orthorhombic SiSe2, (010) surface, Se termination above Si by r2SCAN+rVV10 => isotropic surface stress f (tensile positive) 0.1 N/m
Th3N4 (space group R-3m), (0001) surface, ending in N over Th by DFT-r2SCAN => isotropic surface stress f (tensile positive) 3.6 N/m
Al4 Y5 (space group C2/m, No. 12), (100) surface, Y termination above Al by DFT-r2SCAN => isotropic surface stress f (tensile positive) 0.8 N/m
Co3 Si4 (space group C2/m, No. 12), (20-1) surface, Si termination above Si and Co by DFT-r2SCAN => isotropic surface stress f (tensile positive) 2.1 N/m
Cs5Cd2Tl11 (space group Amm2), (010) surface, ending in 2 Cs over 2 Tl by DFT-r2SCAN => isotropic surface stress f (tensile positive) 0.2 N/m
UPb (space group I41/amd), (101) surface, ending in U over Pb by DFT-r2SCAN => isotropic surface stress f (tensile positive) 1.1 N/m
IrGa3 (space group P42/mnm), (100) surface, ending in half a plane of Ga over 2 Ga and Ir by DFT-r2SCAN => isotropic surface stress f (tensile positive) 1.6 N/m
Cu1 Ge2 Pr1 (space group Cmcm, No. 63), (131) surface, Cu termination above Ge by DFT-r2SCAN => isotropic surface stress f (tensile positive) 2.0 N/m
La2 Mo1 N4 (space group P21/c, No. 14), (010) surface, N termination above La and LaN2 by DFT-r2SCAN => isotropic surface stress f (tensile positive) 0.8 N/m
C2 Co1 Y1 (space group Amm2, No. 38), (100) surface, half a plane of Y termination above CoC2 by DFT-r2SCAN => isotropic surface stress f (tensile positive) 0.9 N/m
Ba2Cd2Sb3 (space group C2/m), (010) surface, ending in Ba2Cd2Sb3 over Ba2Cd2Sb3 by r2SCAN+rVV10 => isotropic surface stress f (tensile positive) 0.3 N/m
La1 Se3 Y1 (space group Pnma, No. 62), (001) surface, Y termination above Se by r2SCAN+rVV10 => isotropic surface stress f (tensile positive) 0.2 N/m